First-principles data

| Crystal | Space group | Theory | Result |
|---|---|---|---|
| TiRh2Sn2 | Pmmn, #59 | DFT-r2SCAN | saturation magnetic polarisation J_s 0.039 T; spin polarisation at the Fermi level -1 % |
| Zn3GaCr8S16 | R3m, #160 | DFT-r2SCAN | saturation magnetic polarisation J_s 0.56 T; spin polarisation at the Fermi level 66 % |
| CsMgMn2I8 | R-3 | r²SCAN+U+rVV10 | saturation magnetic polarisation J_s 0.22 T; spin polarisation at the Fermi level 100 % |
| SrMg2RhGa | P4/mmm, #123 | DFT-r2SCAN | saturation magnetic polarisation J_s 0.034 T; spin polarisation at the Fermi level 41 % |
| C10H24CoN2O16S2 | P-1 | r²SCAN+U+rVV10 | saturation magnetic polarisation J_s 0.073 T |
| Ba2VS3F2 | Pnma | DFT-r2SCAN | saturation magnetic polarisation J_s 0.063 T |
| BaEuZnTe3 | Cmcm, #63 | r²SCAN+rVV10 | saturation magnetic polarisation J_s 0.40 T; spin polarisation at the Fermi level 87 % |
| KAgNpBr6 | P-31c, #163 | r²SCAN+rVV10 | saturation magnetic polarisation J_s 0.11 T |
| Mn3Ni7Ge2 | I4/mmm | DFT-r2SCAN | saturation magnetic polarisation J_s 1.27 T; spin polarisation at the Fermi level -14 % |
| Ti4CoPd3 | P4/mmm, #123 | DFT-r2SCAN | saturation magnetic polarisation J_s 0.079 T; spin polarisation at the Fermi level 22 % |
| elpasolite Cs2LiEuCl6 | - | r²SCAN+rVV10 | saturation magnetic polarisation J_s 0.24 T |
| BaLa2In2 | P4/mbm, #127 | DFT-r2SCAN | saturation magnetic polarisation J_s 0.024 T; spin polarisation at the Fermi level 16 % |
| Ba3InSn2O9 | P-3m1, #164 | DFT-r2SCAN | saturation magnetic polarisation J_s 0.053 T; spin polarisation at the Fermi level -94 % |
| Cs3GaF7 | P4/mbm, #127 | DFT-r2SCAN | saturation magnetic polarisation J_s 0.054 T; spin polarisation at the Fermi level -100 % |
| BaTcF6 | R-3, #148 | DFT-r2SCAN | saturation magnetic polarisation J_s 0.30 T |
| Sc2NbFe9 | R-3m | DFT-r2SCAN | saturation magnetic polarisation J_s 1.26 T; spin polarisation at the Fermi level -24 % |